Q: What does ωB97M-V//r2SCAN+rVV10 give for HfCl4 adsorbed on a full inhibitor layer of aniline (bound by aniline → C6H6N* + H*; 1.4 per nm²) on amorphous SiO₂ after drying, with exposed, strained Si and a free OH coverage of 1.4 per nm² (in-plane cell area 1.45 nm²) (remark: not checked against measurements; one patch of a glass that a learned potential made; the slab has a lower form)?
A: The adsorption energy for molecular (undissociated) adsorption, negative if favorable is -1.36 eV.

Task: estimate the scalar-relativistic MP2 result for a neutral Se atom interacting with a neutral Kr atom in vacuum (head-on impact, CM-frame energies, lowest electronic state obtained) (remark: not checked against measurements).
Answer: distance of closest approach r0 at E = 1 eV 2.502 Å, distance of closest approach r0 at E = 3 eV 1.984 Å, distance of closest approach r0 at E = 10 eV 1.677 Å, distance of closest approach r0 at E = 30 eV 1.411 Å, distance of closest approach r0 at E = 100 eV 1.112 Å and distance of closest approach r0 at E = 300 eV 0.846 Å

Task: estimate the harmonic transition-state theory on rev-vdW-DF2 result for c-[C(C(CH₂)₂)CCHC(CH₃)CHCH]* + O* → c-[C(C(CH)(CH₂))CCHC(CH₃)CHCH]* + OH* on Ru(10-15) (remark: this method missed its lab check on barriers).
Answer: log10 of the forward rate coefficient in s⁻¹ per surface site at 200 °C, for unit coverages of the reactants -0.1, log10 of the forward rate coefficient in s⁻¹ per surface site at 300 °C, for unit coverages of the reactants 2.2, log10 of the forward rate coefficient in s⁻¹ per surface site at 400 °C, for unit coverages of the reactants 3.9 and 300 °C reverse rate constant per site at unit coverages, log10(k/s⁻¹) 2.0

Task: estimate the harmonic transition-state theory on optB88-vdW//rev-vdW-DF2 result for C₂H₂* → 2 CH* on B-precovered Ir(111) (23.3 B/nm²) (slab cell with a surface area of 1.03 nm²) (remark: the same calculation in rev-vdW-DF2 missed its lab check on clean surfaces' barriers; the surface itself rearranges; the layer rearranges into a higher form than its reference, and a lower one may exist; the saddle has no imaginary mode on a rigid slab; the search may have missed a lower arrangement of the layer).
Answer: log10 kf(200 °C) in s⁻¹ -0.3, log10 kf(300 °C) in s⁻¹ 2.0 and log10 kf(400 °C) in s⁻¹ 3.7

Q: What does r2SCAN+rVV10 give for a pseudomorphic Al film on the bare TaC(100) surface?
A: The in-plane biaxial strain relative to the film's own bulk fcc (100) (positive = tensile) is 11.6 % and the ε∥ relative to bcc (100) at the same atomic volume (+ tensile, − compressive) is -0.5 %.

Q: What does HSE06 (relaxed in HSE06) give for a water molecule taken up intact or as two OH groups by an amorphous oxide of indium, gallium and zinc in the atomic ratio 1:1:4 (at a site beside a void where it rests at charge 0 as two hydroxyls, with O bonded to Zn at 2.11 Å, In at 2.26 Å, and O bonded to Zn at 1.97 Å, Zn at 2.08 Å, Zn at 2.18 Å, Fermi level at the conduction band minimum, against water vapour) (remark: a learned potential made the glass; not checked against measurements, and a related check on crystals missed; without dispersion; one site in one model; includes a lasting rearrangement of the glass)?
A: The E_f (q = 0) is -0.87 eV.

Task: estimate the TASK result for interstitial O near the a-HfO₂/a-InGaZnO₄ interface (0.5 Å into the amorphous HfO2 from interface 1, bonded to 1 O + 1 Zn at charge +2, bonded to 1 Hf + 1 In + 1 Zn at charge -2) (remark: one site in one model; a metastable level in HSE06; the glass itself may hold the carrier; includes a wider rearrangement of the stack; the defect moves or rebonds away from this site; not converged with the cell's size; its depth differs with its charge; the same calculation in HSE06 missed its lab check).
Answer: defect level (-1/-2) above EV of a-InGaZnO₄ 0.94 eV

Task: estimate the HISS + transition-state theory with a kT/h prefactor result for a Si DB (back bonds: 2 Ge, 1 Si) near the HfO₂/SiO₂/Si₀.₇₅Ge₀.₂₅(001) interface (Si₀.₇₅Ge₀.₂₅ pseudomorphic to Si) (0.6 Å into the Si0.75Ge0.25 from interface 4, the lower (001) face of Si0.75Ge0.25 against SiO2, total charge 0, reaction: Si• + H2 → Si-H + H) (remark: one path at one site in one model; the released atom ends up bonded, not free; an end point may not be fully relaxed; more than one step, with one saddle converged; the same calculation in HSE06 missed its lab check).
Answer: lg(kf/s⁻¹), ZPE-corrected, at 125 °C 1.4 and lg(kf/s⁻¹), ZPE-corrected, at 400 °C 6.4